Computed values

Compound  Symmetry  Method  Remark  Energy of mixing from Hf2ZrCN2 and Mo2ZrCN2 in the I4/mmm structure [meV/atom]
C2 Hf3 Mo1 N4 Zr2  Amm2  LDA  doubtful: it includes the strain energy of another functional's geometry  0.861
C1 Hf1 Mo1 N2 Zr1  Cmcm  LDA  doubtful: it includes the strain energy of another functional's geometry  -3.618